{"compound": "alumina (Al2O3)", "space_group": "C2/c", "system": "(010) surface, d_slab = 8.6 Å", "method": "HSE", "computed smallest valence-to-conduction band gap at the same k-point [eV]": 5.265, "observed": "bulk Al2O3 (α (sapphire), R-3c): band gap 8.8 eV"}
{"compound": "Ba2SrS3", "space_group": "P-3m1", "system": "(10-10) surface, d_slab = 7.6 Å", "method": "r²SCAN", "computed smallest valence-to-conduction band gap at the same k-point [eV]": 2.739}
{"compound": "calcium metagermanate perovskite", "space_group": "Pnma", "system": "(100) surface, d_slab = 8.0 Å", "method": "HSE", "computed smallest valence-to-conduction band gap at the same k-point [eV]": 3.577}
{"compound": "CsHg2GaTe4", "space_group": "I222", "system": "(001) surface, d_slab = 9.4 Å", "method": "r²SCAN", "computed smallest valence-to-conduction band gap at the same k-point [eV]": 1.914}
{"compound": "gallium(III) sulfide (Ga2S3)", "space_group": "Cm", "system": "(010) surface, d_slab = 7.3 Å", "method": "HSEsol", "remark": "doubtful: the cells may differ in a second way, such as a distortion that only some of them made, so their differences needn't come from the stated change", "computed smallest valence-to-conduction band gap at the same k-point [eV]": 3.535, "observed": "bulk Ga2S3 (Cc): band gap 3.4 eV"}
{"compound": "ordered Cd0.5Zn0.5S", "space_group": "Pmc2_1", "system": "(110) surface, d_slab = 6.8 Å", "method": "N12", "computed smallest valence-to-conduction band gap at the same k-point [eV]": 2.169}
{"compound": "Hg2Zn3S5", "space_group": "Imm2", "system": "(100) surface, 3.9 Å film", "method": "HSE", "computed smallest valence-to-conduction band gap at the same k-point [eV]": 3.008}
{"compound": "TiS3", "space_group": "Cmcm", "system": "sheet, 2 layers", "method": "revTPSS", "computed smallest valence-to-conduction band gap at the same k-point [eV]": 0.214, "observed": "bulk TiS3 (P21/m): band gap 1.3 eV"}
{"compound": "strontium trisulfide (SrS3)", "space_group": "P-42_1m", "system": "(100) surface, d_slab = 10.0 Å", "method": "GW (G₀W₀@r²SCAN)", "computed smallest valence-to-conduction band gap at the same k-point [eV]": 3.316}
{"compound": "Y4SnC2Bi", "space_group": "P-6m2", "system": "(11-20) surface, d_slab = 3.6 Å", "method": "HSE", "remark": "doubtful", "computed smallest valence-to-conduction band gap at the same k-point [eV]": 0.642}
{"compound": "potassium monophosphide (KP)", "space_group": "P2_12_12_1", "method": "HISS", "computed smallest valence-to-conduction band gap at the same k-point [eV]": 2.047}
{"compound": "Ga5N2As2Sb", "space_group": "R3m", "system": "(11-20) surface, 3.7 Å film", "method": "TM", "computed smallest valence-to-conduction band gap at the same k-point [eV]": 1.821}
{"compound": "ordered Mg0.5Zn0.5Te", "system": "(110) surface slab, ca. 11 Å thick, outermost tellurium exchanged for sulfur", "method": "GGA-PBEsol", "computed smallest valence-to-conduction band gap at the same k-point [eV]": 1.510}
{"compound": "MgCdTe2", "space_group": "Pmn21", "system": "(100) surface, 11.4 Å film", "method": "HISS", "computed smallest valence-to-conduction band gap at the same k-point [eV]": 3.144}
{"compound": "In2Al2PAs3", "space_group": "P3m1", "system": "(11-20) surface, 4.1 Å film", "method": "HSE", "computed smallest valence-to-conduction band gap at the same k-point [eV]": 2.718}
{"compound": "RbKBi2O4", "space_group": "C2", "system": "(100) surface, d_slab = 9.8 Å", "method": "r²SCAN", "computed smallest valence-to-conduction band gap at the same k-point [eV]": 2.525}
{"compound": "thallium periodate (TlIO4)", "space_group": "I4_1/a", "system": "(100) surface, d_slab = 8.8 Å", "method": "HISS", "computed smallest valence-to-conduction band gap at the same k-point [eV]": 4.300}
{"compound": "ordered GaTe0.375Se0.625", "space_group": "Cm", "method": "HSE06+D3", "computed smallest valence-to-conduction band gap at the same k-point [eV]": 1.450}
{"compound": "cesium bromide (CsBr)", "system": "(10-10) surface slab, ca. 13 Å thick, outermost cesium exchanged for rubidium", "method": "HSEsol", "computed smallest valence-to-conduction band gap at the same k-point [eV]": 4.977}
{"compound": "zirconium pyrophosphate (ZrP2O7)", "space_group": "Pnnm", "system": "(001) surface, d_slab = 8.2 Å", "method": "HSE", "computed smallest valence-to-conduction band gap at the same k-point [eV]": 3.426}
{"compound": "HfZr2S3Se3", "space_group": "R3", "system": "atomically thin sheet, 1 layer thick", "method": "r²SCAN+rVV10", "computed smallest valence-to-conduction band gap at the same k-point [eV]": 1.677}
{"compound": "BaScAuS3", "space_group": "P21/m", "system": "(010) surface, 5.9 Å film", "method": "HSE", "computed smallest valence-to-conduction band gap at the same k-point [eV]": 2.226}
{"compound": "FrCuO", "space_group": "Cmcm", "system": "(100) surface, d_slab = 12.2 Å", "method": "GGA-PBEsol", "computed smallest valence-to-conduction band gap at the same k-point [eV]": 0.636}
{"compound": "In5GaP6", "space_group": "C2", "system": "(100) surface, d_slab = 12.3 Å", "method": "HSE", "computed smallest valence-to-conduction band gap at the same k-point [eV]": 1.864}